DFT results

We ran PBEsol on GeSn<sub>2</sub>N<sub>4</sub> in Pm, no. 6 and found that its theoretical direct band gap is 0.499 eV.